{"formula": "IrKCs2F6", "sg": "Fm-3m", "case": "Pb incorporated on the Ir sublattice (Pb_Ir), 1 in 4", "xc": "PBEsol", "total spin magnetic moment of the cell [μ_B]": 1}
{"formula": "LuHOS", "sg": "P2_1/m", "xc": "r2SCAN", "cell volume per atom [Å³ per atom]": 14.6}
{"formula": "Ag5Sn", "sg": "C2/m", "case": "(010) surface, 8.8 Å film", "xc": "r2SCAN+SOC", "remark": "doubtful: it includes the strain energy of another functional's geometry", "surface formation energy [J m⁻²]": 0.92}
{"formula": "Ni4MnGe", "case": "(100)-cut slab, about 11 Å thick (on the ordered crystal's own axes), with Pd for the outermost Ni", "xc": "r2SCAN", "E_vac − EF [eV]": 4.49}
{"formula": "SnCd4GeO8", "sg": "C2/m", "case": "neutral native Ge interstitial (Ge_i), 28-atom cell, from the pure elements", "xc": "HSE06", "remark": "doubtful: it includes the strain energy of another functional's geometry", "formation enthalpy [eV]": 2.12}
{"formula": "Y2LaMg2(001) surface", "sg": "Cmcm", "case": "11.0 Å film", "xc": "r2SCAN", "surface formation energy [J m⁻²]": 0.93}
{"formula": "AlAgO2(100) surface", "sg": "Pna2_1", "case": "5.3 Å film", "xc": "PBEsol", "surface formation energy [J m⁻²]": 0.66}
{"formula": "AlPtMnTi", "sg": "F-43m", "case": "Co incorporated on the Pt sublattice (Co_Pt), 1 in 8", "xc": "PBEsol", "remark": "doubtful: the moment doesn't fit the electron count, so bands are partly filled on this k-mesh", "total spin magnetic moment of the cell [μ_B]": 0.778, "maximum local spin moment [μ_B]": 0.362}
{"formula": "Sc3SiN", "sg": "P4/mbm", "case": "(100) surface, 12.1 Å film", "xc": "BEEF-vdW", "electronic DOS in a window of about ±0.2 eV centered on the Fermi energy [states/eV per atom]": 0.969}
{"formula": "Ca5SrS6", "sg": "C2/m", "xc": "HISS", "computed min. direct gap [eV]": 4.533}
{"formula": "InPt2Ba5", "sg": "Fmmm", "case": "Ge incorporated on the In sublattice (Ge_In), 1 in 4", "xc": "optB88-vdW", "electronic DOS in a window of about ±0.4 eV centered on the Fermi energy [states/eV per atom]": 0.705}
{"formula": "Zr2HfSrN4", "sg": "R3m", "case": "Mo incorporated on the Zr sublattice (Mo_Zr) (site 2 of 2), 1 in 8", "xc": "PBEsol", "electronic DOS in a window of about ±0.4 eV centered on the Fermi energy [states/eV per atom]": 0.230}
{"formula": "Ga7P6As", "sg": "R3", "case": "neutral Ga vacancy (V_Ga) (site 2 of 3), 28-atom cell, from the pure elements", "xc": "r2SCAN+D3(BJ)", "remark": "doubtful: it includes the strain energy of another functional's geometry", "formation enthalpy [eV]": 4.83}
{"formula": "rutile VO2", "case": "Si incorporated on the O sublattice (Si_O), 12.5% Si", "xc": "TM", "remark": "doubtful: the cells may differ in a second way, such as a distortion that only some of them made, so their differences needn't come from the stated change", "electronic DOS in a window of about ±0.4 eV centered on the Fermi energy [states/eV per atom]": 0.415, "electron spin polarization in an energy window around EF [%]": 86.56, "total spin magnetic moment of the cell [μ_B]": 8, "maximum local spin moment [μ_B]": 2.007}
{"formula": "CaZnPb", "case": "(10-10) film, about 12 Å thick, with In for the outermost Zn", "xc": "PBEsol", "electronic DOS in a window of about ±0.2 eV centered on the Fermi energy [states/eV per atom]": 0.522}
{"formula": "Sc6As5Se(010) surface", "sg": "C2/m", "case": "11.5 Å film", "xc": "r2SCAN", "surface formation energy [J m⁻²]": 1.58}
{"formula": "GaPt8(100) surface", "sg": "I4/mmm", "case": "8.3 Å film", "xc": "HSE06", "remark": "doubtful: it includes the strain energy of another functional's geometry", "surface formation energy [J m⁻²]": 2.12}
{"formula": "AlZn2CaSi(100) surface", "sg": "I-4m2", "case": "4.0 Å film", "xc": "r2SCAN", "E_vac − EF [eV]": 4.35}
{"formula": "Zn3AuNiPtZr3", "sg": "P3", "case": "neutral Au-on-Zr antisite (Au_Zr), 27-atom cell, from the pure elements", "xc": "r2SCAN+SOC", "remark": "doubtful: it includes the strain energy of another functional's geometry", "formation enthalpy [eV]": 1.79}
{"formula": "PbP2O6", "sg": "P2_1/c", "case": "neutral P vacancy (V_P) (site 1 of 4), 72-atom cell, from the pure elements", "xc": "vdW-DF", "remark": "doubtful: it includes the strain energy of another functional's geometry", "formation enthalpy [eV]": 9.29}
{"formula": "Zn8S7Se", "sg": "P-4m2", "case": "Hg incorporated on the Zn sublattice (Hg_Zn) (site 3 of 4), 12.5% Hg", "xc": "evGW0@r2SCAN", "computed largest Eg near the Fermi energy [eV]": 2.506, "computed energy separation between the highest filled and lowest empty states [eV]": 2.506}
{"formula": "Zn2AgBa", "sg": "R3m", "xc": "PBEsol", "C13 [GPa]": 20.90, "C33 [GPa]": 62.51, "C44 [GPa]": 6.69, "Poisson's ratio (Voigt–Reuss–Hill average)": 0.339, "polycrystalline longitudinal elastic wave velocity vl [km s⁻¹]": 3.158, "polycrystalline transverse sound velocity [km s⁻¹]": 1.558}
{"formula": "ZrMnGe", "sg": "I4/mmm", "case": "(001) surface, 13.5 Å film", "xc": "r2SCAN", "magnetization M [Bohr magnetons per atom]": 1.06}
{"formula": "Zr3C2N(10-10) surface", "sg": "P-3m1", "case": "8.5 Å film", "xc": "HSE06", "E_vac − EF [eV]": 4.18}
{"formula": "rock-salt AgF(001) surface", "case": "4.9 Å film", "lab value": "bulk AgF (Fm-3m): smallest direct gap 4.63 eV (single crystal, direct transition at zone centre)", "xc": "r2SCAN", "computed min. direct gap [eV]": 1.720}
{"formula": "Cu5Pd(100) surface", "sg": "Cmmm", "case": "5.5 Å film", "xc": "PBEsol", "electronic DOS in a window of about ±0.2 eV centered on the Fermi energy [states/eV per atom]": 0.305}
{"formula": "SnMnAgSe4", "sg": "Imma", "case": "neutral Mn vacancy (V_Mn), 28-atom cell", "xc": "PBEsol", "electronic DOS in a window of about ±0.4 eV centered on the Fermi energy [states/eV per atom]": 0.490, "electron spin polarization in an energy window around EF [%]": -10.11, "total spin magnetic moment of the cell [μ_B]": 8.193, "maximum local spin moment [μ_B]": 2.941}
{"formula": "β-Ti3Au", "sg": "Pm-3n", "case": "Ag substituting for Ti, 1 in 24", "xc": "HSE06", "energy of substitution [eV]": 1.28}
{"formula": "CoCu2", "sg": "P2/m", "case": "(001) surface, 12.3 Å film", "xc": "PBEsol", "surface formation energy [J m⁻²]": 2.17}
{"formula": "Y3Ag3Si2Ge", "sg": "P-62m", "xc": "PBEsol", "electronic DOS in a window of about ±0.4 eV centered on the Fermi energy [states/eV per atom]": 0.208}
{"formula": "Al3CuCa2(10-10) surface", "sg": "P6_3/mmc", "case": "14.5 Å film", "xc": "PBEsol", "surface formation energy [J m⁻²]": 0.95}
{"formula": "Ni5PdPtFe", "sg": "Pmmm", "case": "neutral Pt-on-Pd antisite (Pt_Pd), 32-atom cell, from the pure elements", "xc": "r2SCAN+rVV10", "formation enthalpy [eV]": -0.36}